Computed values

We ran phonons alone in r²SCAN, at 300 K on Ca3InN (Pm-3m) and found that its mean free path of electrons at 300 K in r2SCAN, with any correction for spin-orbit coupling is 6.6 nm and its phonon-limited resistivity at 300 K is 27.43 μΩ cm.
When FeB-type HfSi (Pnma) is calculated with the Boltzmann equation for a metal (on r²SCAN's electron-phonon coupling, with PBEsol's spin-orbit correction), the mean free path of electrons at 300 K in r2SCAN, with any correction for spin-orbit coupling is 18.2 nm, the phonon-limited resistivity at 300 K is 24.23 μΩ cm, the resistivity at 300 K of a square wire 8 nm wide in r2SCAN, with any correction for spin-orbit coupling is 63.6 μΩ cm, the Drude lifetime of the electrons at 300 K in r2SCAN, with any correction for spin-orbit coupling is 35.0 fs, the ratio of the highest to the lowest resistivity by direction in r2SCAN, with any correction for spin-orbit coupling is 1.28 and the phonon-limited resistivity at 300 K along the best direction in r2SCAN, with any correction for spin-orbit coupling is 21.61 μΩ cm.
We ran phonons alone in r²SCAN, at 300 K on Y₂MgSi₂ (P4/mbm, #127) and found that its mean free path of electrons at 300 K in r2SCAN, with any correction for spin-orbit coupling is 10.3 nm and its phonon-limited resistivity at 300 K is 33.59 μΩ cm.
We ran the Boltzmann equation for a metal (on r²SCAN's electron-phonon coupling, with PBEsol's spin-orbit correction) on Hf₃GeN (Cmcm, #63) and found that its mean free path of electrons at 300 K in r2SCAN, with any correction for spin-orbit coupling is 5.8 nm, its phonon-limited resistivity at 300 K in r2SCAN, with any correction for spin-orbit coupling is 36.74 μΩ cm, its resistivity at 300 K of a square wire 8 nm wide in r2SCAN, with any correction for spin-orbit coupling is 28.4 μΩ cm, its Drude lifetime of the electrons at 300 K in r2SCAN, with any correction for spin-orbit coupling is 12.5 fs, its ratio of the highest to the lowest resistivity by direction is 3.80 and its phonon-limited resistivity at 300 K along the best direction is 20.05 μΩ cm.
When Ti₆Ge₅ (Ibam, #72) is calculated with phonons alone in r²SCAN, at 300 K, the mean free path of electrons at 300 K in r2SCAN, with any correction for spin-orbit coupling is 1.5 nm and the phonon-limited resistivity at 300 K in r2SCAN, with any correction for spin-orbit coupling is 173.48 μΩ cm.
When La4Ir3Ge (Pmm2) is calculated with the Boltzmann equation for a metal (on r²SCAN's electron-phonon coupling, with PBEsol's spin-orbit correction), the mean free path of electrons at 300 K in r2SCAN, with any correction for spin-orbit coupling is 3.7 nm, the phonon-limited resistivity at 300 K in r2SCAN, with any correction for spin-orbit coupling is 73.46 μΩ cm, the resistivity at 300 K of a square wire 8 nm wide in r2SCAN, with any correction for spin-orbit coupling is 65.3 μΩ cm, the Drude lifetime of the electrons at 300 K in r2SCAN, with any correction for spin-orbit coupling is 8.5 fs, the ratio of the highest to the lowest resistivity by direction is 2.83 and the phonon-limited resistivity at 300 K along the best direction is 53.63 μΩ cm.
We ran phonons alone in r²SCAN, at 300 K on Li₃Mg₈Ag (C2/m, #12) and found that its mean free path of electrons at 300 K in r2SCAN, with any correction for spin-orbit coupling is 23.3 nm and its phonon-limited resistivity at 300 K in r2SCAN, with any correction for spin-orbit coupling is 5.65 μΩ cm.
When YZr₄N₄ (I4/m, #87) is calculated with phonons alone in r²SCAN, at 300 K, the mean free path of electrons at 300 K in r2SCAN, with any correction for spin-orbit coupling is 5.8 nm and the phonon-limited resistivity at 300 K is 32.39 μΩ cm.
When BiIn₄Te₃ (I4/mmm, #139) is calculated with the Boltzmann equation for a metal (on r²SCAN's electron-phonon coupling, with PBEsol's spin-orbit correction), the mean free path of electrons at 300 K in r2SCAN, with any correction for spin-orbit coupling is 6.7 nm, the phonon-limited resistivity at 300 K in r2SCAN, with any correction for spin-orbit coupling is 24.62 μΩ cm, the resistivity at 300 K of a square wire 8 nm wide in r2SCAN, with any correction for spin-orbit coupling is 34.3 μΩ cm, the Drude lifetime of the electrons at 300 K in r2SCAN, with any correction for spin-orbit coupling is 6.3 fs, the ratio of the highest to the lowest resistivity by direction is 1.21 and the phonon-limited resistivity at 300 K along the best direction is 23.21 μΩ cm.
We ran phonons alone in r²SCAN, at 300 K on PdCd (P4/mmm) and found that its mean free path of electrons at 300 K in r2SCAN, with any correction for spin-orbit coupling is 38.0 nm and its phonon-limited resistivity at 300 K in r2SCAN, with any correction for spin-orbit coupling is 3.27 μΩ cm.
We ran phonons alone in r²SCAN, at 300 K on Sc₈As₄S₃ (C2/m, #12) and found that its mean free path of electrons at 300 K in r2SCAN, with any correction for spin-orbit coupling is 5.9 nm and its phonon-limited resistivity at 300 K is 44.92 μΩ cm.
We ran phonons alone in r²SCAN, at 300 K on Zr4C3O (Cmmm) and found that its mean free path of electrons at 300 K in r2SCAN, with any correction for spin-orbit coupling is 9.3 nm and its phonon-limited resistivity at 300 K is 17.43 μΩ cm.
When Ba₃Cu₄Sb₄ (C2/m, #12) is calculated with the Boltzmann equation for a metal (on r²SCAN's electron-phonon coupling, with PBEsol's spin-orbit correction), the mean free path of electrons at 300 K in r2SCAN, with any correction for spin-orbit coupling is 8.1 nm, the phonon-limited resistivity at 300 K is 104.29 μΩ cm, the resistivity at 300 K of a square wire 8 nm wide in r2SCAN, with any correction for spin-orbit coupling is 98.0 μΩ cm, the Drude lifetime of the electrons at 300 K in r2SCAN, with any correction for spin-orbit coupling is 18.2 fs, the ratio of the highest to the lowest resistivity by direction in r2SCAN, with any correction for spin-orbit coupling is 15.68 and the phonon-limited resistivity at 300 K along the best direction in r2SCAN, with any correction for spin-orbit coupling is 60.40 μΩ cm.
When CaCu5-type YCu₅ (P6/mmm, #191) is calculated with phonons alone in r²SCAN, at 300 K, the mean free path of electrons at 300 K in r2SCAN, with any correction for spin-orbit coupling is 11.7 nm and the phonon-limited resistivity at 300 K in r2SCAN, with any correction for spin-orbit coupling is 8.58 μΩ cm.
When Hf2ZrZnN (Cmcm) is calculated with the Boltzmann equation for a metal (on r²SCAN's electron-phonon coupling, with PBEsol's spin-orbit correction), the mean free path of electrons at 300 K in r2SCAN, with any correction for spin-orbit coupling is 3.3 nm, the phonon-limited resistivity at 300 K is 47.35 μΩ cm, the resistivity at 300 K of a square wire 8 nm wide in r2SCAN, with any correction for spin-orbit coupling is 30.1 μΩ cm, the Drude lifetime of the electrons at 300 K in r2SCAN, with any correction for spin-orbit coupling is 7.5 fs, the ratio of the highest to the lowest resistivity by direction in r2SCAN, with any correction for spin-orbit coupling is 3.93 and the phonon-limited resistivity at 300 K along the best direction in r2SCAN, with any correction for spin-orbit coupling is 24.89 μΩ cm.
We ran the Boltzmann equation for a metal (on r²SCAN's electron-phonon coupling, with PBEsol's spin-orbit correction) on Hf3Pd4Ge4 (Immm) and found that its mean free path of electrons at 300 K in r2SCAN, with any correction for spin-orbit coupling is 9.4 nm, its phonon-limited resistivity at 300 K is 70.23 μΩ cm, its resistivity at 300 K of a square wire 8 nm wide in r2SCAN, with any correction for spin-orbit coupling is 78.2 μΩ cm, its Drude lifetime of the electrons at 300 K in r2SCAN, with any correction for spin-orbit coupling is 19.4 fs, its ratio of the highest to the lowest resistivity by direction in r2SCAN, with any correction for spin-orbit coupling is 3.89 and its phonon-limited resistivity at 300 K along the best direction in r2SCAN, with any correction for spin-orbit coupling is 44.88 μΩ cm.